the reaction CH3NH2* → CH3* + NH2* on Ru(0001) by harmonic transition-state theory on RPBE//rev-vdW-DF2 -> log10 of the forward rate coefficient in s⁻¹ at 200 °C -8.4, log10 of the forward rate coefficient in s⁻¹ at 300 °C -4.6, log10 of the forward rate coefficient in s⁻¹ at 400 °C -1.8, base-10 logarithm of the per-site reverse rate constant in s⁻¹ at 300 °C and unit coverages -6.5, log10 of the probability of reaction per surface impingement from the gas at 300 °C -16.3
reaction Sc(N(CH3)2)3* → Sc(N(CH3)2)2* + N(CH3)2* on Al/Sc-terminated Al3Sc(111) by harmonic transition-state theory on RPBE//rev-vdW-DF2 -> log10 of the forward rate coefficient in s⁻¹ at 200 °C 8.8, log10 of the forward rate coefficient in s⁻¹ at 300 °C 9.6, log10 of the forward rate coefficient in s⁻¹ at 400 °C 10.2, base-10 logarithm of the per-site reverse rate constant in s⁻¹ at 300 °C and unit coverages 11.6, log10 of the probability of reaction per surface impingement from the gas at 300 °C -4.5
the reaction CH2C* + O* → CHC* + OH* on Rh(111) by harmonic transition-state theory on RPBE//rev-vdW-DF2 -> log10 of the forward rate constant in s⁻¹ at 200 °C, per site at unit coverages -2.2, log10 of the forward rate constant in s⁻¹ at 300 °C, per site at unit coverages 0.5, log10 of the forward rate constant in s⁻¹ at 400 °C, per site at unit coverages 2.5, base-10 logarithm of the per-site reverse rate constant in s⁻¹ at 300 °C and unit coverages 6.5
elementary step MoI* → Mo* + I* on Mo(110) in the presence of 14.3 preadsorbed Si* per nm², supercell area of 1.12 nm² by harmonic transition-state theory on optB88-vdW//rev-vdW-DF2 (remark: the same calculation in rev-vdW-DF2 missed its lab check on clean surfaces' barriers; the surface itself rearranges; an adsorbed state may be short-lived; the layer rearranges into a higher form than its reference, and a lower one may exist) -> log10 of the forward rate coefficient in s⁻¹ at 200 °C 9.7, log10 of the forward rate coefficient in s⁻¹ at 300 °C 10.3, log10 of the forward rate coefficient in s⁻¹ at 400 °C 10.8
decomposition of adsorbed CH<sub>3</sub>CCHC(CH<sub>3</sub>)O to adsorbed CH<sub>3</sub>C(CH)O and adsorbed CH<sub>3</sub>C on Al/Co-terminated CoAl(110) by harmonic transition-state theory on RPBE//rev-vdW-DF2 -> log10 of the forward rate coefficient in s⁻¹ at 200 °C 9.9, log10 of the forward rate coefficient in s⁻¹ at 300 °C 10.6, log10 of the forward rate coefficient in s⁻¹ at 400 °C 11.1, base-10 logarithm of the per-site reverse rate constant in s⁻¹ at 300 °C and unit coverages 1.4
reaction O2* → 2 O* on Ir(111) precovered with 1.2 (MeCp) per nm², supercell area of 1.61 nm² by harmonic transition-state theory on rev-vdW-DF2 (remark: this method missed its lab check on clean surfaces' barriers) -> log10 of the forward rate coefficient in s⁻¹ at 200 °C 12.3, log10 of the forward rate coefficient in s⁻¹ at 300 °C 12.4, log10 of the forward rate coefficient in s⁻¹ at 400 °C 12.5, base-10 logarithm of the per-site reverse rate constant in s⁻¹ at 300 °C and unit coverages -7.0
formation of CH<sub>3</sub>C(CH<sub>3</sub>)CH<sub>3</sub>* and NH<sub>2</sub>* from (CH<sub>3</sub>)<sub>3</sub>CNH<sub>2</sub>* on the Mo/N-terminated (001) facet of β-phase Mo<sub>2</sub>N by harmonic transition-state theory on rev-vdW-DF2 (remark: this method missed its lab check on barriers) -> log10 of the forward rate coefficient in s⁻¹ at 200 °C 0.9, log10 of the forward rate coefficient in s⁻¹ at 300 °C 3.0, log10 of the forward rate coefficient in s⁻¹ at 400 °C 4.5, base-10 logarithm of the per-site reverse rate constant in s⁻¹ at 300 °C and unit coverages -0.3, log10 of the probability of reaction per surface impingement from the gas at 300 °C -0.9
reaction Si2H6* + Cl* → SiH3SiH2* + HCl* on Mo/Si-terminated tetragonal MoSi2(110) by harmonic transition-state theory on optB88-vdW//rev-vdW-DF2 (remark: the same calculation in rev-vdW-DF2 missed its lab check on barriers; an adsorbate has partly split) -> log10 of the forward rate constant in s⁻¹ at 200 °C, per site at unit coverages 0.9, log10 of the forward rate constant in s⁻¹ at 300 °C, per site at unit coverages 3.0, log10 of the forward rate constant in s⁻¹ at 400 °C, per site at unit coverages 4.5, base-10 logarithm of the per-site reverse rate constant in s⁻¹ at 300 °C and unit coverages 11.1